CuAu$_5$Bi$_4$ (space group I4) by r2SCAN meta-GGA => Im ε$_{inter}$ at ħω = 3 eV 11, Im ε$_{inter}$ at ħω = 5 eV 5.3
Rh$_3$Ir$_2$Pt (space group P4/mmm) by r2SCAN meta-GGA => Im ε$_{inter}$ at ħω = 3 eV 16, Im ε$_{inter}$ at ħω = 5 eV 4.1
LaZr4N6 (space group Cmcm) by r2SCAN meta-GGA => Im ε$_{inter}$ at ħω = 0.5 eV 9.1, Im ε$_{inter}$ at ħω = 0.75 eV 17, Im ε$_{inter}$ at ħω = 1 eV 8.6, Im ε$_{inter}$ at ħω = 1.25 eV 5.5, Im ε$_{inter}$ at ħω = 1.5 eV 1.4, Im ε$_{inter}$ at ħω = 2 eV 0.80
BaSrHg$_4$ (space group P6/mmm) by r2SCAN meta-GGA => Im ε$_{inter}$ at ħω = 0.5 eV 57, Im ε$_{inter}$ at ħω = 0.75 eV 35, Im ε$_{inter}$ at ħω = 1 eV 25, Im ε$_{inter}$ at ħω = 1.25 eV 19, Im ε$_{inter}$ at ħω = 1.5 eV 19, Im ε$_{inter}$ at ħω = 2 eV 11